- α-cristobalite SiO2(101) with 4.9 single silanols per nm², etch step (*O)2SiF2 + HF(g) → (*O)SiF3 + *OH (HF breaking the Si-O back bond, with a neighbouring group of the surface as the proton's relay; once the site has reacted with 1 HF), 1.63 nm² cell: r2SCAN+rVV10 Bader charge of the reacting Si atom at the transition state 3.39 e, Bader charge of the reacting F atom at the transition state -0.85 e
- the reaction cyclo[CH(O)CHCHCHCH]* → (Cp)* + O* on Rh(211): rev-vdW-DF2 O-C distance in the transition state (breaking bond) 1.89 Å, magnitude of the transition state's imaginary frequency (rigid slab) 349 cm-1, net Bader charge on the adsorbate in the transition state -0.67 e, zero-point correction to the forward barrier -0.04 eV
- diamond cubic Si [Fd-3m, cubic], Fe at an interstitial site: DD-RSH-CAM distance from the Fe atom to its nearest neighbour, Si (charge +2) 2.46 Å, distance from the Fe atom to its nearest neighbour, Si (charge +1) 2.42 Å, distance from the Fe atom to its nearest neighbour, Si (charge 0) 2.41 Å
- gas-phase reaction W(iBu)Cl5 → WCl5 + iBu: a collision-limit estimate on CCSD(T)//PBE0-D3(BJ) (remark: not checked against measurements; spin-orbit coupling is treated only roughly) log10 of an upper bound on the high-pressure rate constant in s⁻¹ (200 °C) 8.9, log10 of an upper bound on the high-pressure rate constant in s⁻¹ (300 °C) 10.9, log10 of an upper bound on the high-pressure rate constant in s⁻¹ (400 °C) 12.3